Simulation summary

Formula; Symmetry; Theory; Elastic stiffness C11 [GPa]; Elastic stiffness C12 [GPa]; Elastic stiffness C13 [GPa]; Elastic stiffness C22 [GPa]; Elastic stiffness C23 [GPa]; Elastic stiffness C33 [GPa]
yttrium nickel silicide Y2Ni3Si5; Ibam, #72; DFT (r2SCAN); 241; 111; 95.0; 237; 89.1; 226